PBEsol predicts that randomly distributed substitutional Nb on Ru sites in Ru (No. 194) (6.2 per 100 lattice sites) has a typical spacing from one niobium atom to the closest other niobium atom of 3.57 Å, a typical nearest-neighbor distance from Nb to Ru of 2.65 Å and a typical spacing from one ruthenium atom to the closest other ruthenium atom of 2.61 Å.